DFT results

compound  space group  system  method  remark  result
bare (111) face of Cu2O  -  C atom (in C5H8N2; bonded to 2 N, and to O of the surface) of reacted 1,3-dimethylimidazol-2-ylidene (turned into C5H8N2O (with O from the slab, with no bond to the surface)), adsorbed at a surface density of 0.81 × 10¹⁴ per cm²  r2SCAN on r2SCAN+rVV10 geometries  another termination may be more stable; the surface is metastable, as it has a lower form; includes a rearrangement of the slab; other products may be lower  Bader effective charge of carbon in the ground state 1.89 e
α-aluminum oxide  R-3c  Zn substitutional on Al neighboring an O vacancy, most stable geometry for each charge state  HSE  not checked against measurements  charge-state transition level (+/0) referenced to the VBM 3.79 eV; rate of change with pressure of E_T − E_V for the (+1/0) level -15 meV/GPa; pressure coefficient of the depth of the (+1/0) charge transition level below the conduction band edge 66 meV/GPa
MoI4 on Si-terminated Mo3Si(110) with 17.7 preadsorbed Si atoms per nm²  -  supercell area of 1.35 nm²  rev-vdW-DF2  this method missed its lab check on clean surfaces; the surface itself rearranges; it may split as it lands; the search may have missed a lower arrangement of the layer  change in E_ads with respect to the pristine surface (positive = less strongly bound) 0.66 eV
electron-impact dissociative ionization of gaseous Nb(tBu)Cl4 to NbCl4⁺ and neutral tBu, with 2 electrons leaving  -  -  r2SCAN-D4//ωB97X-D3(BJ)  not checked against measurements  thermochemical threshold at 0 K 8.70 eV